At the DFT (PBEsol) level, ordered GeSe0.5Te0.5 [R-3m] shows a lattice constant a of 4.060 Å, a lattice constant c of 19.82 Å, a density of 6.195 g/cm³ and a mean distance to the nearest neighbour of 2.837 Å.